At the DFT (r2SCAN) level, self-diffusion within the plane of the (11-22)[1-100] symmetric tilt grain boundary of Ru (hcp) (remark: this method missed its lab check) shows a VFE of Ru of 2.33 eV and an E^f_SIA (Ru) of 4.47 eV.